Crystal	Space group	Method	Calculated band gap [eV]
CsRu(CN)3	I-43m	DD-r2SCANH with spin-orbit coupling	4.98
W3O6(P2O7)	Pnma	r2SCAN+rVV10	0.00
Al3ZrC3	P63/mmc	DFT-r2SCAN	0.00
V2GaAl5	P4/mmm	DFT-r2SCAN	0.00
Mg3LaSb3	Pnma	HSEsol	0.56
Al4MgS7	F-43m	DFT-r2SCAN	1.83
AlAgP2S6	Pbca	HSE06+D3	3.43
Ca2Mg(CO3)3	P212121	DD-r2SCANH	9.43
CaO2	C2/c	r2SCAN+rVV10	3.60
Zn4H2SCl4	P3m1	DFT-HSE06	4.85
Hf6Po2S	P-3m1	DFT-r2SCAN	0.00
Hf3Zr3N8	Pmmn	DFT-HSE06	0.73